At the r2SCAN level, the (10-11) surface of Y8SiSe4S3 [R-3m] (ending in 2 Y over Se2S2 and, on the other side, ending in 2 Y over SiSe2S) shows an average surface energy of the two slab faces of 1.37 J/m2 and an azimuthally averaged mean surface stress (tensile > 0) of 0.4 N/m.
At the r2SCAN+rVV10 with HSE06 band edges level, antimony on the germanium site (Sb_Ge) in β-GeSe2 (4e (0.16, 0.5, 0.3)) shows a ZPL of the conduction-band-to-defect transition (initial charge state +1) of 1.42 eV, a lattice reorganization energy λ (e⁻ capture, initial q = +1) of 0.48 eV, an average phonon energy for electron capture in charge state +1 of 21 meV, a Huang–Rhys factor S (lower bound, electron capture, q = +1) of 22.7, a classical energy barrier to non-radiative electron capture by the defect in charge state +1 of 0.46 eV and a luminescence band maximum for radiative capture of an electron by the defect with charge +1 of 0.94 eV.
According to r2SCAN, the (110) surface of HfS2 [Fd-3m] (ending in half a plane of HfS2 over HfS2) has an ESS − EV (filled surface states) of 0.14 eV and a scalar surface stress ½ Tr f (positive if tensile) of 0.0 N/m.
At the r2SCAN+rVV10 with HSE06 band edges level, a vacant magnesium site (Vac_Mg) in Mg4TeSe3 [R3m, no. 160] (at (0, 0, 0) on Wyckoff site 3a, growth optimized to form this defect) (remark: further charges may be stable) shows a defect formation energy at the valence band maximum (q = -1) of 2.21 eV and a defect formation energy at the valence band maximum (q = -2) of 4.17 eV.